Formula	Symmetry	System	Theory	Remark	Result
Al$_{3}$Ru$_{2}$	I4/mmm	Ru vacancy defect (VRu)	r2SCAN	not checked against measurements; a lower path may exist; uses lower magnetic states in which it wasn't relaxed	migration volume (along c) 18.5 Å³; Vineyard attempt frequency (along c) 0.91 THz; magnitude of the saddle's imaginary frequency (along c) 3.6 THz
aqueous cleavage of the Si-Si bond of Si(NH2)3-SiH3 (a cluster model of silicon-rich nitride) by HF	-	3 additional explicit H₂O, etchant at 1 mol L⁻¹, alternative pathway (associative) rather than the lowest found	LC-ωPBE-D3(BJ)/SMD//B3LYP-D4	this method missed its lab check	Gibbs energy barrier at 25 °C (largest rise from the reactants or any minimum reached first) 69.8 kJ/mol
amorphous ternary oxide containing indium and zinc in a mole ratio of 5 to 1	-	In atom (bonded to 6 O; 2.21 Å from the defect) at an O vacancy (charge +2; the missing O was bonded to 4 In; nearest metals In at 2.1 Å, In at 2.2 Å, In at 2.3 Å, In at 2.3 Å and In at 3.4 Å)	LAK on r2SCAN geometries	such values missed their lab check, which had only other elements; a learned potential made the glass; includes a lasting rearrangement of the glass	quadrupole coupling C_Q of ¹¹⁵In 173 MHz
Si-doped wurtzite GaN with Si on 6.25% of cation sites and charge-compensating vacancies on 2.08% of cation sites	-	zero pressure, one Ga$_{44}$Si$_{3}$N$_{48}$ SQS, single-domain state	r2SCAN	not checked against measurements	piezoelectric constant e33 0.75 C/m²; piezoelectric constant e31 -0.39 C/m²; piezoelectric constant e15 -0.29 C/m²; piezoelectric constant e31,f of a clamped film -0.57 C/m²